Simulation summary

c-boron arsenide, Zr–vacancy pair moving on the B sublattice, path: the lowest for long-range travel, charge -2 by DFT (r2SCAN) (remark: a rival form or path lies close; not checked against measurements) -> lowest principal component of the activation elastic dipole tensor, transition state minus the orientation average of the ground state (positive if the crystal expands) -19.3 eV, intermediate principal value of the saddle-point elastic dipole tensor relative to the orientation-averaged ground state (positive = expansive) 0.2 eV, highest principal value of the activation elastic dipole tensor (saddle point minus orientation-averaged ground state, positive for expansion) 17.4 eV
theta-aluminium oxide, S–vacancy pair moving on the O sublattice, path: the lowest for long-range travel along one line, charge +2 by hybrid DFT (HSE06) (remark: a rival form or path lies close; not checked against measurements) -> lowest principal component of the activation elastic dipole tensor, transition state minus the orientation average of the ground state (positive if the crystal expands) -21.1 eV, intermediate principal value of the saddle-point elastic dipole tensor relative to the orientation-averaged ground state (positive = expansive) 4.3 eV, highest principal value of the activation elastic dipole tensor (saddle point minus orientation-averaged ground state, positive for expansion) 7.7 eV